zinc-blende GaAs, substitutional Sb on the Ga site (Sb$_\text{Ga}$) by r2SCAN with HSE06 band edges (remark: unreliable, as a larger cell changes the relaxation energy greatly) -> mean phonon energy E$_{ph}$ for capture of an electron by the +2 charge state 23 meV
zinc-blende Ge$_{0.5}$Si$_{0.5}$, substitutional Ir on the Ge site (Ir$_\text{Ge}$) by HSE06 (remark: not converged with the cell's size; unreliable, as a larger cell changes the relaxation energy greatly) -> average phonon energy for hole capture in charge state -1 30 meV
diamond cubic Si (Fd$\bar{3}$m, No. 227), Au on a lattice site (Au$_\text{Si}$) by HSE06 (remark: unreliable, as a larger cell changes the relaxation energy greatly) -> average phonon energy for hole capture in charge state -1 38 meV
cubic AlSb, substitutional C on the Al site (C$_\text{Al}$) by r2SCAN+rVV10 with HSE06 band edges (remark: unreliable, as a larger cell changes the relaxation energy greatly; this method missed its lab check on levels) -> mean phonon energy E$_{ph}$ for capture of an electron by the +1 charge state 31 meV